With HSE06 hybrid DFT, we obtain for the La_{Hf}–Li_{i} pair in monoclinic hafnium oxide (charge +1, spin 1/2, about C1 symmetry, nucleus: O with 3 Hf at 2.03 to 2.13 Å, 2.74 Å from the atom with the most spin) an isotropic hyperfine interaction with the oxygen-17 nucleus of -4.25 MHz, an anisotropic ¹⁷O hyperfine coupling constant b (A∥ = a + 2b) of -4.08 MHz, a N↑ − N↓ in the atom's Voronoi cell of 0.022 electrons, a l = 0 projected spin population in the atom's PAW sphere of 0.001 electrons and a PAW-sphere p spin population of the atom of 0.019 electrons.
With PBEsol on HSE06 geometries, we obtain for the Zr_{Al}–H_{i} pair in sapphire (alumina) (charge -2, spin 1, about C3 symmetry, nucleus: O with 4 Al at 1.84 to 2.00 Å, 3.21 Å from the atom with the most spin, mean of 3 alike) (remark: not a gapped ground state in this method) an isotropic hyperfine interaction with the oxygen-17 nucleus of -13.1 MHz, an anisotropic ¹⁷O hyperfine coupling constant b (A∥ = a + 2b) of -0.79 MHz, an e²qQ/h for ¹⁷O of 2.07 MHz and a N↑ − N↓ in the atom's Voronoi cell of 0.028 electrons.
Calculations on the W_{Hf}–O_{i} pair in HZO (HfZrO4) (Pc, monoclinic) (polar orthorhombic phase, Hf and Zr in alternate (001) planes, charge -1, spin 1/2, about C1 symmetry, nucleus: O with 1 W at 1.99 Å, 1 Hf at 2.11 Å and 1 Zr at 2.16 Å, part of the defect, 1.99 Å from the atom with the most spin) with PBEsol on HSE06 geometries yield an isotropic hyperfine interaction with the oxygen-17 nucleus of -3.77 MHz, an anisotropic ¹⁷O hyperfine coupling constant b (A∥ = a + 2b) of -7.74 MHz, an e²qQ/h for ¹⁷O of -3.21 MHz and a N↑ − N↓ in the atom's Voronoi cell of 0.055 electrons.
With r²SCAN on HSE06 geometries, we obtain for the point defect Mo_{Ga} in beta-gallium oxide (C2/m, monoclinic) (charge +2, spin 1/2, on the Ga site with 6 O at a mean 2.00 Å, about Cs symmetry, nucleus: O with 3 Ga at 1.91 to 2.11 Å and 1 Mo at 2.09 Å, 2.09 Å from the atom with the most spin, mean of 2 alike) (remark: in a test radical the isotropic part was over 25% off the all-electron value) an isotropic hyperfine interaction with the oxygen-17 nucleus of -3.83 MHz and an anisotropic ¹⁷O hyperfine coupling constant b (A∥ = a + 2b) of -3.37 MHz.
With PBEsol on HSE06 geometries, we obtain for the Al_{Si}–B_{Si} pair in zircon-type hafnium silicate (charge -1, spin 1/2, about Cs symmetry, nucleus: O with 1 B at 1.62 Å and 2 Hf at 2.31 to 2.36 Å, with the most spin) an isotropic hyperfine interaction with the oxygen-17 nucleus of -23.1 MHz, an anisotropic ¹⁷O hyperfine coupling constant b (A∥ = a + 2b) of -83.0 MHz, an e²qQ/h for ¹⁷O of -7.04 MHz and a N↑ − N↓ in the atom's Voronoi cell of 0.562 electrons.
Calculations on the point defect Rh_{Ti} in antiferrodistortive strontium titanate (charge 0, spin 1/2, about C1 symmetry, nucleus: O with 1 Rh at 1.93 Å, 1 Ti at 2.02 Å and 3 Sr at 2.65 to 2.75 Å, 1.93 Å from the atom with the most spin) with PBEsol on HSE06 geometries (remark: some of the distortion may be the host's own) yield an isotropic hyperfine interaction with the oxygen-17 nucleus of -3.63 MHz, an anisotropic ¹⁷O hyperfine coupling constant b (A∥ = a + 2b) of -17.8 MHz, an e²qQ/h for ¹⁷O of -4.89 MHz and a N↑ − N↓ in the atom's Voronoi cell of 0.119 electrons.
Calculations on the Hf_{Zr}–O_{i} pair in monoclinic zirconia (P21/c, monoclinic) (charge +1, spin 1/2, about C1 symmetry, nucleus: O with 1 O at 1.37 Å, 2 Zr at 2.19 to 2.30 Å and 1 Hf at 2.36 Å, 1.37 Å from the atom with the most spin) with DD-PBE0 on HSE06 geometries (remark: this charge is never the stable one) yield an isotropic hyperfine interaction with the oxygen-17 nucleus of -17.5 MHz, an anisotropic ¹⁷O hyperfine coupling constant b (A∥ = a + 2b) of -32.7 MHz, an e²qQ/h for ¹⁷O of -15.4 MHz and a N↑ − N↓ in the atom's Voronoi cell of 0.164 electrons.
Calculations on Ge on Y's site next to a vacancy of O in cubic Y2O3 (Ia-3) (charge 0, spin 1/2, on the Y site with 6 O at a mean 2.28 Å, about C1 symmetry, nucleus: O with 3 Y at 2.14 to 2.23 Å, 3.0 Å from the atom with the most spin) with PBEsol on HSE06 geometries (remark: this charge is never the stable one) yield an isotropic hyperfine interaction with the oxygen-17 nucleus of -24.6 MHz, an anisotropic ¹⁷O hyperfine coupling constant b (A∥ = a + 2b) of -5.34 MHz, an e²qQ/h for ¹⁷O of -1.66 MHz and a N↑ − N↓ in the atom's Voronoi cell of 0.049 electrons.
With DD-PBE0 on HSE06 geometries, we obtain for Y on La's site next to interstitial H in hexagonal La2O3 (P-3m1) (charge 0, spin 1/2, about Cs symmetry, nucleus: O with 4 La at 2.36 to 2.44 Å and 1 H at 2.45 Å, 2.45 Å from the atom with the most spin, mean of 2 alike) (remark: this charge is never the stable one) an isotropic hyperfine interaction with the oxygen-17 nucleus of -11.6 MHz, an anisotropic ¹⁷O hyperfine coupling constant b (A∥ = a + 2b) of -10.4 MHz, an e²qQ/h for ¹⁷O of -0.48 MHz and a N↑ − N↓ in the atom's Voronoi cell of 0.058 electrons.
With DD-PBE0 on HSE06 geometries, we obtain for the Al_{Ti}–H_{i} pair in rutile titanium dioxide (charge +1, spin 1/2, about C1 symmetry, nucleus: O with 3 Ti at 1.95 to 2.00 Å, 2.77 Å from the atom with the most spin) an isotropic hyperfine interaction with the oxygen-17 nucleus of -4.87 MHz, an anisotropic ¹⁷O hyperfine coupling constant b (A∥ = a + 2b) of -4.92 MHz, an e²qQ/h for ¹⁷O of 1.63 MHz and a N↑ − N↓ in the atom's Voronoi cell of 0.028 electrons.
With PBEsol on HSE06 geometries, we obtain for the C_{O}–Na_{i} pair in α-quartz silica (P3221, trigonal) (charge 0, spin 1/2, about C1 symmetry, nucleus: O with 2 Si at 1.61 to 1.62 Å, 2.79 Å from the atom with the most spin) an isotropic hyperfine interaction with the oxygen-17 nucleus of -2.39 MHz, an anisotropic ¹⁷O hyperfine coupling constant b (A∥ = a + 2b) of -5.89 MHz, an e²qQ/h for ¹⁷O of -4.93 MHz and a N↑ − N↓ in the atom's Voronoi cell of 0.035 electrons.
With r²SCAN on HSE06 geometries, we obtain for Sc on Mg's site next to a vacancy of Mg in MgO (Fm-3m) (charge 0, spin 1/2, about Cs symmetry, nucleus: O with 5 Mg at 2.00 to 2.06 Å, 3.06 Å from the atom with the most spin) (remark: HSE06, which gave the structure, may spread the hole too far; in a test radical the isotropic part was over 25% off the all-electron value) an isotropic hyperfine interaction with the oxygen-17 nucleus of -6.32 MHz and an anisotropic ¹⁷O hyperfine coupling constant b (A∥ = a + 2b) of -9.42 MHz.
With r²SCAN on HSE06 geometries, we obtain for a technetium-on-zinc substitution in B4 ZnO (charge +1, spin 2, about Cs symmetry, nucleus: O with 3 Zn at 1.95 to 1.98 Å and 1 Tc at 2.19 Å, 2.19 Å from the atom with the most spin) (remark: in a test radical the isotropic part was over 25% off the all-electron value) an isotropic hyperfine interaction with the oxygen-17 nucleus of -25.9 MHz and an anisotropic ¹⁷O hyperfine coupling constant b (A∥ = a + 2b) of -2.24 MHz.
Calculations on Zn on Ge's site in rutile GeO2 (P42/mnm) (charge -1, spin 1/2, about D2h symmetry, nucleus: O with 3 Ge at 1.87 to 1.91 Å, 4.43 Å from the atom with the most spin, mean of 8 alike) with r²SCAN on HSE06 geometries (remark: in a test radical the isotropic part was over 25% off the all-electron value) yield an isotropic hyperfine interaction with the oxygen-17 nucleus of -2.45 MHz and an anisotropic ¹⁷O hyperfine coupling constant b (A∥ = a + 2b) of -3.07 MHz.
With PBEsol on HSE06 geometries, we obtain for O on N's site next to Zn on Al's site in wurtzite AlN (P63mc) (charge +1, spin 1/2, about Cs symmetry, nucleus: O with 3 Al at 1.88 to 1.91 Å and 1 Zn at 2.15 Å, part of the defect, 3.34 Å from the atom with the most spin) an isotropic hyperfine interaction with the oxygen-17 nucleus of 1.20 MHz, an anisotropic ¹⁷O hyperfine coupling constant b (A∥ = a + 2b) of -0.64 MHz, an e²qQ/h for ¹⁷O of 0.70 MHz and a N↑ − N↓ in the atom's Voronoi cell of 0.002 electrons.